Calculated properties

Q: What does GGA-PBEsol give for Sr<sub>2</sub>Cu<sub>2</sub>Al (No. 166) (ε<sub>biax</sub> = +2.4% in the (0001) plane)?
A: The atomic volume is 29.9 Å^3/atom.